Relaxed structures from a DFT study of SiBr4 adsorbed on bare cubic TaN(100), distorted

They can include metastable forms and reference structures, such as a clean host or a free molecule. Learned potentials proposed many of the starting structures, and made any amorphous part.

A slab (4 Br, 48 N, 1 Si and 48 Ta atoms), relaxed in r2SCAN+rVV10 with the first 32 atoms held:
101
Lattice="12.4087 0 0 0 12.4087 0 0 0 26" pbc="T T F"
N 0 0 5
N 3.102 0 5
N 6.204 0 5
N 9.306 0 5
Ta 1.551 1.551 5
Ta 4.653 1.551 5
Ta 7.755 1.551 5
Ta 10.858 1.551 5
N 0 3.102 5
N 3.102 3.102 5
N 6.204 3.102 5
N 9.306 3.102 5
Ta 1.551 4.653 5
Ta 4.653 4.653 5
Ta 7.755 4.653 5
Ta 10.858 4.653 5
N 0 6.204 5
N 3.102 6.204 5
N 6.204 6.204 5
N 9.306 6.204 5
Ta 1.551 7.755 5
Ta 4.653 7.755 5
Ta 7.755 7.755 5
Ta 10.858 7.755 5
N 0 9.306 5
N 3.102 9.306 5
N 6.204 9.306 5
N 9.306 9.306 5
Ta 1.551 10.858 5
Ta 4.653 10.858 5
Ta 7.755 10.858 5
Ta 10.858 10.858 5
Ta 9.184 0 7.113
N 4.618 1.365 7.106
N 10.859 1.392 7.146
N 1.587 1.736 7.094
N 7.772 1.719 7.131
Ta 3.329 3.097 7.136
Ta 9.446 3.122 7.099
N 1.595 4.46 7.098
N 4.615 4.833 7.128
N 10.874 4.827 7.144
Ta 9.167 6.205 7.133
N 4.617 7.574 7.127
N 10.875 7.581 7.144
N 1.595 7.949 7.097
Ta 3.33 9.311 7.136
Ta 9.445 9.286 7.099
N 1.59 10.673 7.094
N 7.773 10.69 7.132
N 4.616 11.044 7.106
N 10.858 11.016 7.146
Ta 0.159 0 7.204
Ta 2.894 0.001 7.164
Ta 6.298 0 7.232
Ta 6.054 3.128 7.187
Ta 12.323 3.107 7.241
N 7.752 4.52 7.153
Ta 0.168 6.204 7.209
Ta 2.909 6.204 7.16
N 7.75 7.889 7.153
Ta 6.054 9.282 7.188
Ta 12.324 9.303 7.24
Ta 6.265 6.204 7.32
Ta 4.783 1.439 9.226
Ta 7.633 1.424 9.239
Ta 1.44 1.61 9.212
Ta 10.985 1.662 9.234
Ta 10.985 4.544 9.24
Ta 1.444 4.594 9.221
Ta 1.445 7.813 9.221
Ta 10.985 7.863 9.24
Ta 10.985 10.746 9.234
Ta 1.439 10.798 9.212
Ta 4.784 10.968 9.226
Ta 7.632 10.984 9.239
N 3.121 3.083 9.254
N 9.328 3.084 9.274
N 3.057 6.204 9.331
N 9.348 6.204 9.305
N 3.121 9.325 9.253
N 9.328 9.323 9.274
N 3.069 0 9.386
N 9.307 0 9.355
N 6.235 3.072 9.44
Ta 4.779 4.748 9.38
Ta 7.665 4.759 9.387
Ta 7.665 7.649 9.387
Ta 4.779 7.661 9.38
N 6.237 9.336 9.441
N 12.369 0 9.557
N 12.377 6.204 9.561
N 0.045 3.096 9.868
N 0.045 9.311 9.867
N 6.202 0 9.956
N 6.221 6.204 10.335
Br 4.274 4.282 11.931
Br 8.194 4.313 11.937
Br 4.272 8.127 11.931
Br 8.193 8.095 11.937
Si 6.225 6.205 12.174

A slab (4 Br, 48 N, 1 Si and 48 Ta atoms), relaxed in r2SCAN+rVV10 with the first 32 atoms held:
101
Lattice="12.4087 0 0 0 12.4087 0 0 0 26" pbc="T T F"
N 0 0 5
N 3.102 0 5
N 6.204 0 5
N 9.306 0 5
Ta 1.551 1.551 5
Ta 4.653 1.551 5
Ta 7.755 1.551 5
Ta 10.858 1.551 5
N 0 3.102 5
N 3.102 3.102 5
N 6.204 3.102 5
N 9.306 3.102 5
Ta 1.551 4.653 5
Ta 4.653 4.653 5
Ta 7.755 4.653 5
Ta 10.858 4.653 5
N 0 6.204 5
N 3.102 6.204 5
N 6.204 6.204 5
N 9.306 6.204 5
Ta 1.551 7.755 5
Ta 4.653 7.755 5
Ta 7.755 7.755 5
Ta 10.858 7.755 5
N 0 9.306 5
N 3.102 9.306 5
N 6.204 9.306 5
N 9.306 9.306 5
Ta 1.551 10.858 5
Ta 4.653 10.858 5
Ta 7.755 10.858 5
Ta 10.858 10.858 5
N 10.869 7.598 7.044
N 4.609 1.361 7.109
N 10.847 1.36 7.135
N 1.568 1.735 7.122
N 7.771 1.708 7.144
Ta 3.301 3.095 7.134
Ta 9.48 3.095 7.113
N 1.576 4.456 7.133
N 7.779 4.477 7.123
N 4.632 4.835 7.115
N 10.846 4.819 7.12
Ta 2.894 6.215 7.129
Ta 9.154 6.223 7.123
N 4.639 7.543 7.103
N 1.543 7.94 7.108
N 7.75 7.922 7.115
Ta 3.281 9.275 7.139
Ta 9.467 9.303 7.129
N 1.547 10.648 7.106
N 7.735 10.673 7.12
N 4.614 11.013 7.119
N 10.861 11.016 7.114
Ta 2.905 12.389 7.126
Ta 9.144 12.381 7.119
Ta 6.076 3.095 7.213
Ta 0.13 6.214 7.245
Ta 6.063 9.279 7.232
Ta 6.286 12.403 7.23
Ta 12.269 3.112 7.278
Ta 6.333 6.208 7.275
Ta 12.266 9.282 7.314
Ta 0.129 12.389 7.252
Ta 1.498 1.52 9.212
Ta 4.764 1.505 9.218
Ta 7.638 1.464 9.24
Ta 10.946 1.638 9.225
Ta 4.74 4.625 9.204
Ta 1.45 4.679 9.216
Ta 7.663 4.74 9.216
Ta 4.723 7.78 9.206
Ta 1.485 10.896 9.21
Ta 4.757 10.943 9.228
Ta 7.642 10.965 9.226
N 9.289 0.023 9.346
N 9.271 3.071 9.3
N 3.103 6.161 9.313
N 9.305 6.191 9.289
Ta 7.659 7.692 9.326
N 3.138 9.34 9.326
N 9.247 9.328 9.274
Ta 10.923 10.79 9.334
N 3.088 0.01 9.43
N 3.139 3.092 9.367
Ta 10.939 4.556 9.378
Ta 1.48 7.733 9.365
Ta 10.903 7.829 9.351
N 12.336 6.2 9.492
N 6.205 9.346 9.547
N 12.378 0.024 9.593
N 0.116 3.061 9.638
N 6.246 3.095 9.602
N 0.082 9.324 9.57
N 6.108 6.185 9.669
N 6.184 0.01 9.874
Br 10.663 4.554 11.922
Br 1.753 7.635 11.907
Br 8.067 7.771 11.958
Si 10.619 8.016 12.034
Br 10.622 10.624 11.966

A slab (4 Br, 48 N, 1 Si and 48 Ta atoms), relaxed in r2SCAN+rVV10 with the first 32 atoms held:
101
Lattice="12.4087 0 0 0 12.4087 0 0 0 26" pbc="T T F"
N 0 0 5
N 3.102 0 5
N 6.204 0 5
N 9.306 0 5
Ta 1.551 1.551 5
Ta 4.653 1.551 5
Ta 7.755 1.551 5
Ta 10.858 1.551 5
N 0 3.102 5
N 3.102 3.102 5
N 6.204 3.102 5
N 9.306 3.102 5
Ta 1.551 4.653 5
Ta 4.653 4.653 5
Ta 7.755 4.653 5
Ta 10.858 4.653 5
N 0 6.204 5
N 3.102 6.204 5
N 6.204 6.204 5
N 9.306 6.204 5
Ta 1.551 7.755 5
Ta 4.653 7.755 5
Ta 7.755 7.755 5
Ta 10.858 7.755 5
N 0 9.306 5
N 3.102 9.306 5
N 6.204 9.306 5
N 9.306 9.306 5
Ta 1.551 10.858 5
Ta 4.653 10.858 5
Ta 7.755 10.858 5
Ta 10.858 10.858 5
N 7.763 10.65 7.042
N 4.65 1.35 7.121
N 10.814 1.378 7.128
N 1.586 1.722 7.14
N 7.762 1.724 7.107
Ta 3.281 3.092 7.124
Ta 9.49 3.101 7.124
N 7.752 4.446 7.127
N 1.605 4.507 7.124
N 4.629 4.843 7.122
N 10.85 4.834 7.097
Ta 9.091 6.159 7.114
Ta 2.959 6.283 7.121
N 10.823 7.538 7.109
N 4.691 7.618 7.141
N 1.502 7.929 7.107
N 7.791 7.91 7.104
Ta 3.223 9.279 7.105
Ta 9.502 9.297 7.134
N 1.514 10.686 7.097
N 10.834 11.038 7.109
Ta 2.952 12.379 7.121
Ta 0.085 0.018 7.229
Ta 12.287 3.102 7.199
Ta 12.244 9.281 7.204
N 4.651 10.971 7.151
Ta 6.337 12.363 7.224
Ta 9.122 12.38 7.193
Ta 6.08 3.12 7.253
Ta 0.131 6.214 7.281
Ta 6.356 6.209 7.257
Ta 6.109 9.293 7.385
Ta 1.452 1.475 9.237
Ta 7.681 1.494 9.208
Ta 10.994 1.509 9.233
Ta 4.719 1.6 9.2
Ta 4.727 4.566 9.208
Ta 10.935 4.615 9.187
Ta 1.453 4.757 9.216
Ta 10.929 7.782 9.196
N 2.962 9.328 9.219
Ta 7.833 10.917 9.211
Ta 1.438 10.978 9.209
Ta 10.967 10.977 9.226
N 9.341 3.083 9.296
N 3.12 6.188 9.309
N 9.318 6.2 9.3
Ta 7.715 7.727 9.279
N 9.375 9.325 9.322
N 3.105 3.094 9.381
Ta 7.665 4.707 9.385
Ta 1.456 7.686 9.375
Ta 4.678 7.856 9.381
Ta 4.731 10.764 9.405
N 3.107 12.401 9.373
N 9.371 0.107 9.452
N 6.096 6.2 9.532
N 12.406 9.356 9.491
N 6.142 12.375 9.539
N 0.057 3.11 9.592
N 6.246 3.062 9.59
N 12.292 6.178 9.631
N -0.001 0.024 9.892
N 5.087 9.37 10.773
Si 6.634 8.872 11.34
Br 7.986 4.672 11.905
Br 1.71 7.687 11.903
Br 7.862 10.896 11.931
Br 6.341 7.979 13.373

A slab (4 Br, 48 N, 1 Si and 48 Ta atoms), relaxed in rev-vdW-DF2 with the first 32 atoms held:
101
Lattice="12.4534 0 0 0 12.4534 0 0 0 26.0936" pbc="T T F"
N 0 0 5.018
N 3.113 0 5.018
N 6.226 0 5.018
N 9.339 0 5.018
Ta 1.557 1.557 5.018
Ta 4.67 1.557 5.018
Ta 7.783 1.557 5.018
Ta 10.897 1.557 5.018
N 0 3.113 5.018
N 3.113 3.113 5.018
N 6.226 3.113 5.018
N 9.339 3.113 5.018
Ta 1.557 4.67 5.018
Ta 4.67 4.67 5.018
Ta 7.783 4.67 5.018
Ta 10.897 4.67 5.018
N 0 6.226 5.018
N 3.113 6.226 5.018
N 6.226 6.226 5.018
N 9.339 6.226 5.018
Ta 1.557 7.783 5.018
Ta 4.67 7.783 5.018
Ta 7.783 7.783 5.018
Ta 10.897 7.783 5.018
N 0 9.339 5.018
N 3.113 9.339 5.018
N 6.226 9.339 5.018
N 9.339 9.339 5.018
Ta 1.557 10.897 5.018
Ta 4.67 10.897 5.018
Ta 7.783 10.897 5.018
Ta 10.897 10.897 5.018
N 4.667 1.389 7.145
Ta 9.491 3.118 7.143
N 1.584 4.485 7.148
N 1.584 7.968 7.147
Ta 9.49 9.335 7.143
N 4.665 11.065 7.145
Ta 2.961 0.001 7.186
Ta 9.209 0 7.159
N 10.897 1.392 7.16
N 1.576 1.729 7.15
N 7.798 1.725 7.158
Ta 3.31 3.104 7.158
Ta 6.105 3.148 7.23
N 7.794 4.523 7.177
N 4.64 4.832 7.151
N 10.893 4.844 7.158
Ta 2.961 6.226 7.186
Ta 9.168 6.227 7.177
N 4.642 7.62 7.15
N 10.894 7.609 7.158
N 7.792 7.93 7.177
Ta 3.311 9.348 7.158
Ta 6.105 9.306 7.231
N 1.579 10.724 7.15
N 7.799 10.729 7.159
N 10.896 11.061 7.16
Ta 0.131 0 7.253
Ta 6.335 0 7.262
Ta 12.35 3.114 7.256
Ta 0.134 6.226 7.255
Ta 6.286 6.226 7.308
Ta 12.351 9.341 7.255
Ta 1.477 1.52 9.265
Ta 4.764 1.474 9.264
Ta 7.687 1.451 9.275
Ta 10.997 1.594 9.258
N 3.128 3.098 9.292
N 9.36 3.093 9.318
Ta 10.991 4.615 9.259
Ta 1.472 4.7 9.263
Ta 1.473 7.752 9.263
Ta 10.991 7.837 9.259
N 3.128 9.355 9.291
N 9.36 9.358 9.318
Ta 1.476 10.933 9.264
Ta 10.997 10.859 9.258
Ta 4.765 10.977 9.264
Ta 7.686 11.002 9.275
N 9.353 0 9.434
Ta 4.769 4.749 9.412
Ta 7.696 4.759 9.415
N 3.069 6.226 9.418
N 9.381 6.226 9.365
Ta 4.769 7.705 9.412
Ta 7.696 7.694 9.415
N 3.087 0 9.488
N 6.247 3.078 9.487
N 6.249 9.375 9.488
N 12.421 0 9.708
N 0.056 3.106 9.689
N 12.411 6.226 9.681
N 0.056 9.346 9.688
N 6.217 0 9.873
N 6.237 6.226 10.335
Br 4.292 4.291 11.976
Br 8.22 4.327 11.976
Br 8.219 8.126 11.976
Br 4.29 8.163 11.976
Si 6.242 6.227 12.193

A slab (4 Br, 48 N, 1 Si and 48 Ta atoms), relaxed in vdW-DF2 with the first 32 atoms held:
101
Lattice="12.7711 0 0 0 12.7711 0 0 0 26.7592" pbc="T T F"
N 0 0 5.146
N 3.193 0 5.146
N 6.385 0 5.146
N 9.578 0 5.146
Ta 1.596 1.596 5.146
Ta 4.789 1.596 5.146
Ta 7.981 1.596 5.146
Ta 11.175 1.596 5.146
N 0 3.193 5.146
N 3.193 3.193 5.146
N 6.385 3.193 5.146
N 9.578 3.193 5.146
Ta 1.596 4.789 5.146
Ta 4.789 4.789 5.146
Ta 7.981 4.789 5.146
Ta 11.175 4.789 5.146
N 0 6.385 5.146
N 3.193 6.385 5.146
N 6.385 6.385 5.146
N 9.578 6.385 5.146
Ta 1.596 7.981 5.146
Ta 4.789 7.981 5.146
Ta 7.981 7.981 5.146
Ta 11.175 7.981 5.146
N 0 9.578 5.146
N 3.193 9.578 5.146
N 6.385 9.578 5.146
N 9.578 9.578 5.146
Ta 1.596 11.175 5.146
Ta 4.789 11.175 5.146
Ta 7.981 11.175 5.146
Ta 11.175 11.175 5.146
Ta 9.462 0 7.322
N 4.745 1.411 7.321
N 1.653 1.781 7.31
Ta 9.704 3.235 7.311
N 1.656 4.596 7.312
N 4.759 4.981 7.349
N 4.761 7.789 7.348
N 1.656 8.175 7.311
Ta 9.703 9.536 7.311
N 1.656 10.99 7.31
N 4.743 11.361 7.321
Ta 0.173 0 7.41
Ta 2.956 0.001 7.377
N 11.163 1.447 7.379
N 8.006 1.77 7.362
Ta 3.45 3.199 7.353
Ta 6.225 3.222 7.405
N 7.973 4.681 7.375
N 11.208 4.961 7.388
Ta 0.194 6.385 7.418
Ta 2.987 6.385 7.381
Ta 9.475 6.386 7.357
N 11.209 7.809 7.388
N 7.971 8.091 7.375
Ta 3.451 9.571 7.353
Ta 6.225 9.551 7.406
N 8.007 11.001 7.363
N 11.162 11.323 7.379
Ta 6.47 0 7.476
Ta 12.707 3.197 7.482
Ta 12.708 9.576 7.481
Ta 6.44 6.385 7.591
Ta 7.839 1.443 9.543
Ta 4.946 1.46 9.525
Ta 1.456 1.703 9.522
Ta 11.329 1.746 9.544
N 3.199 3.173 9.5
N 9.637 3.189 9.531
Ta 1.466 4.69 9.527
Ta 1.467 8.079 9.527
N 3.199 9.597 9.499
N 9.637 9.58 9.531
Ta 11.329 11.024 9.544
Ta 1.455 11.068 9.521
Ta 4.947 11.309 9.525
Ta 7.838 11.327 9.543
N 3.183 0 9.597
N 9.538 0 9.599
Ta 11.343 4.655 9.556
N 3.169 6.385 9.571
N 9.601 6.385 9.568
Ta 11.343 8.114 9.556
N 6.424 3.163 9.709
Ta 4.927 4.89 9.693
Ta 7.888 4.91 9.702
Ta 4.927 7.881 9.693
Ta 7.888 7.86 9.702
N 6.426 9.607 9.71
N 12.726 0 9.786
N 12.751 6.385 9.811
N 6.386 0 10.295
N 0.044 3.186 10.262
N 0.044 9.583 10.261
N 6.402 6.385 10.699
Br 4.361 4.37 12.305
Br 8.458 4.403 12.318
Br 4.359 8.401 12.305
Br 8.457 8.367 12.318
Si 6.402 6.386 12.563

A slab (4 Br, 48 N, 1 Si and 48 Ta atoms), relaxed in rev-vdW-DF2 with the first 32 atoms held:
101
Lattice="12.4534 0 0 0 12.4534 0 0 0 26.0936" pbc="T T F"
N 0 0 5.018
N 3.113 0 5.018
N 6.226 0 5.018
N 9.339 0 5.018
Ta 1.557 1.557 5.018
Ta 4.67 1.557 5.018
Ta 7.783 1.557 5.018
Ta 10.897 1.557 5.018
N 0 3.113 5.018
N 3.113 3.113 5.018
N 6.226 3.113 5.018
N 9.339 3.113 5.018
Ta 1.557 4.67 5.018
Ta 4.67 4.67 5.018
Ta 7.783 4.67 5.018
Ta 10.897 4.67 5.018
N 0 6.226 5.018
N 3.113 6.226 5.018
N 6.226 6.226 5.018
N 9.339 6.226 5.018
Ta 1.557 7.783 5.018
Ta 4.67 7.783 5.018
Ta 7.783 7.783 5.018
Ta 10.897 7.783 5.018
N 0 9.339 5.018
N 3.113 9.339 5.018
N 6.226 9.339 5.018
N 9.339 9.339 5.018
Ta 1.557 10.897 5.018
Ta 4.67 10.897 5.018
Ta 7.783 10.897 5.018
Ta 10.897 10.897 5.018
N 4.676 1.371 7.15
N 7.777 1.72 7.14
Ta 9.492 3.108 7.149
N 7.773 4.488 7.146
N 10.894 4.831 7.146
N 10.88 7.583 7.146
N 7.817 7.935 7.129
N 1.537 7.952 7.121
Ta 3.26 9.332 7.132
N 1.54 10.733 7.124
N 7.798 10.709 7.087
N 10.895 11.074 7.149
N 10.877 1.389 7.177
N 1.594 1.73 7.162
Ta 3.29 3.114 7.183
Ta 12.353 3.108 7.236
N 1.6 4.509 7.154
N 4.661 4.863 7.152
Ta 9.16 6.185 7.155
Ta 2.956 6.266 7.171
N 4.684 7.629 7.159
Ta 9.507 9.335 7.17
Ta 12.318 9.316 7.239
N 4.668 11.034 7.18
Ta 2.973 12.444 7.172
Ta 9.185 12.439 7.21
Ta 0.111 0.019 7.258
Ta 6.1 3.134 7.251
Ta 0.141 6.231 7.266
Ta 6.37 6.24 7.282
Ta 6.124 9.331 7.343
Ta 6.347 12.41 7.257
Ta 7.723 1.495 9.25
Ta 10.987 4.607 9.243
Ta 10.952 7.825 9.244
Ta 1.485 10.987 9.235
Ta 1.49 1.545 9.269
Ta 4.709 1.571 9.251
Ta 11.005 1.582 9.276
Ta 4.723 4.618 9.254
Ta 1.475 4.691 9.26
Ta 7.793 7.751 9.306
N 2.991 9.359 9.273
Ta 10.966 10.935 9.258
Ta 7.869 10.972 9.255
N 9.364 3.097 9.358
Ta 7.71 4.731 9.425
N 3.127 6.203 9.37
N 9.371 6.211 9.362
Ta 1.488 7.735 9.399
Ta 4.68 7.863 9.385
N 9.4 9.353 9.4
Ta 4.745 10.791 9.432
N 3.121 12.442 9.438
N 9.415 0.098 9.487
N 3.122 3.109 9.464
N 0.007 9.383 9.545
N 6.245 3.074 9.564
N 6.147 6.247 9.56
N 12.374 6.201 9.592
N 6.181 12.414 9.564
N 12.44 0.022 9.73
N 0.044 3.113 9.714
N 5.156 9.36 10.776
Si 6.69 8.848 11.412
Br 1.687 7.714 11.938
Br 7.947 4.649 11.953
Br 7.88 10.927 11.976
Br 6.312 7.997 13.467

A slab (4 Br, 48 N, 1 Si and 48 Ta atoms), relaxed in vdW-DF2 with the first 32 atoms held:
101
Lattice="12.7711 0 0 0 12.7711 0 0 0 26.7592" pbc="T T F"
N 0 0 5.146
N 3.193 0 5.146
N 6.385 0 5.146
N 9.578 0 5.146
Ta 1.596 1.596 5.146
Ta 4.789 1.596 5.146
Ta 7.981 1.596 5.146
Ta 11.175 1.596 5.146
N 0 3.193 5.146
N 3.193 3.193 5.146
N 6.385 3.193 5.146
N 9.578 3.193 5.146
Ta 1.596 4.789 5.146
Ta 4.789 4.789 5.146
Ta 7.981 4.789 5.146
Ta 11.175 4.789 5.146
N 0 6.385 5.146
N 3.193 6.385 5.146
N 6.385 6.385 5.146
N 9.578 6.385 5.146
Ta 1.596 7.981 5.146
Ta 4.789 7.981 5.146
Ta 7.981 7.981 5.146
Ta 11.175 7.981 5.146
N 0 9.578 5.146
N 3.193 9.578 5.146
N 6.385 9.578 5.146
N 9.578 9.578 5.146
Ta 1.596 11.175 5.146
Ta 4.789 11.175 5.146
Ta 7.981 11.175 5.146
Ta 11.175 11.175 5.146
N 7.954 10.948 7.228
Ta 3.138 0.134 7.323
N 8.03 1.75 7.343
Ta 3.277 3.067 7.338
Ta 9.801 3.211 7.349
N 8.005 4.577 7.333
N 1.648 4.733 7.345
N 4.742 4.879 7.344
N 11.118 5.016 7.318
N 4.926 7.891 7.311
N 1.438 8.094 7.313
N 7.992 8.154 7.311
N 1.619 11.104 7.309
N 4.753 11.23 7.313
N 11.117 11.382 7.344
N 4.896 1.454 7.376
N 11.115 1.452 7.354
N 1.508 1.766 7.378
Ta 12.592 3.248 7.398
Ta 6.565 6.359 7.404
Ta 9.306 6.361 7.366
Ta 3.137 6.575 7.353
N 11.12 7.822 7.357
Ta 3.227 9.392 7.363
Ta 9.776 9.6 7.354
Ta 12.565 9.61 7.379
Ta 6.55 12.715 7.443
Ta 9.351 12.725 7.424
Ta 0.032 0.038 7.504
Ta 6.344 3.207 7.538
Ta 0.049 6.411 7.564
Ta 6.309 9.583 7.708
Ta 4.936 4.642 9.545
Ta 11.28 4.844 9.517
Ta 1.49 4.947 9.524
Ta 11.293 7.918 9.538
N 3.017 9.635 9.501
N 9.638 9.597 9.545
Ta 1.448 11.333 9.509
Ta 8.068 11.251 9.511
Ta 1.462 1.472 9.563
Ta 11.333 1.498 9.568
Ta 4.909 1.717 9.579
Ta 7.845 1.695 9.557
N 3.201 3.192 9.601
N 9.598 3.208 9.555
N 3.203 6.354 9.575
N 9.58 6.385 9.554
Ta 7.876 8.046 9.592
Ta 11.339 11.34 9.558
N 3.169 12.769 9.603
N 9.651 0.128 9.664
N 6.305 6.337 9.703
Ta 1.493 7.907 9.736
Ta 4.838 8.128 9.729
N 12.754 9.618 9.714
Ta 4.835 11.059 9.722
N 0.053 3.215 9.791
Ta 7.876 4.704 9.77
N 6.288 12.748 9.776
N 12.677 6.339 10.105
N 6.343 3.127 10.235
N 0.005 0.032 10.311
N 5.25 9.708 11.128
Si 6.783 9.118 11.727
Br 8.25 4.875 12.324
Br 1.799 8.017 12.304
Br 8.146 11.338 12.279
Br 6.447 8.283 13.837

A slab (48 N and 48 Ta atoms), relaxed in r2SCAN+rVV10 with the first 32 atoms held:
96
Lattice="12.4087 0 0 0 12.4087 0 0 0 22" pbc="T T F"
N 0 0 5
N 3.102 0 5
N 6.204 0 5
N 9.306 0 5
Ta 1.551 1.551 5
Ta 4.653 1.551 5
Ta 7.755 1.551 5
Ta 10.858 1.551 5
N 0 3.102 5
N 3.102 3.102 5
N 6.204 3.102 5
N 9.306 3.102 5
Ta 1.551 4.653 5
Ta 4.653 4.653 5
Ta 7.755 4.653 5
Ta 10.858 4.653 5
N 0 6.204 5
N 3.102 6.204 5
N 6.204 6.204 5
N 9.306 6.204 5
Ta 1.551 7.755 5
Ta 4.653 7.755 5
Ta 7.755 7.755 5
Ta 10.858 7.755 5
N 0 9.306 5
N 3.102 9.306 5
N 6.204 9.306 5
N 9.306 9.306 5
Ta 1.551 10.858 5
Ta 4.653 10.858 5
Ta 7.755 10.858 5
Ta 10.858 10.858 5
N 7.745 7.946 7.035
N 7.744 10.667 7.035
N 10.813 1.364 7.118
N 1.601 1.711 7.136
N 7.83 1.739 7.115
Ta 3.29 3.102 7.114
N 1.6 4.492 7.135
N 7.83 4.466 7.115
N 10.814 4.84 7.118
Ta 2.965 6.259 7.127
N 10.824 7.573 7.105
N 1.498 7.932 7.114
Ta 3.212 9.309 7.116
Ta 9.494 9.307 7.133
N 1.497 10.682 7.114
N 10.824 11.041 7.105
Ta 2.967 12.353 7.128
Ta 0.09 0.009 7.227
N 4.626 1.361 7.158
Ta 6.124 3.102 7.209
Ta 9.536 3.102 7.155
Ta 12.286 3.102 7.167
N 4.626 4.844 7.157
Ta 0.09 6.196 7.226
Ta 6.328 6.21 7.195
Ta 9.125 6.219 7.192
N 4.665 7.621 7.15
Ta 12.224 9.307 7.199
N 4.667 10.993 7.151
Ta 6.329 12.405 7.196
Ta 9.125 12.394 7.191
Ta 6.045 9.307 7.379
Ta 7.844 7.663 9.105
Ta 7.843 10.952 9.105
Ta 1.43 1.429 9.232
Ta 10.982 1.471 9.234
Ta 7.666 1.599 9.224
Ta 7.667 4.607 9.224
Ta 10.982 4.734 9.234
Ta 1.431 4.775 9.232
Ta 1.41 7.66 9.218
Ta 10.948 7.651 9.234
N 2.921 9.307 9.218
Ta 1.41 10.953 9.219
Ta 10.947 10.963 9.234
Ta 4.799 1.664 9.251
N 3.144 3.102 9.333
N 9.346 3.102 9.345
Ta 4.8 4.54 9.251
N 3.094 6.228 9.356
N 9.264 9.307 9.388
N 3.094 12.385 9.356
N 9.329 0.102 9.515
N 0.057 3.103 9.525
N 9.329 6.102 9.516
Ta 4.769 7.883 9.463
N 12.374 9.307 9.531
Ta 4.769 10.731 9.463
N 6.183 6.243 9.56
N 6.182 12.372 9.561
N 12.401 0.002 9.931
N 6.268 3.103 9.886
N 12.402 6.202 9.931
N 5.15 9.307 10.683
